{"compound": "VMg₃O₄ (010) surface", "space_group": "Cmmm", "system": "outermost layer Mg₂O₂, subsurface MgVO₂, from the bulk band edges", "method": "r2SCAN+U", "electron affinity [eV]": -0.1}
{"compound": "Ba3ZnNb2O9", "space_group": "P-3m1", "system": "(10-10) surface, ending in half a plane of BaZnO over 2 O, from the bulk band edges", "method": "hybrid DFT (HSE06)", "electron affinity [eV]": 1.6}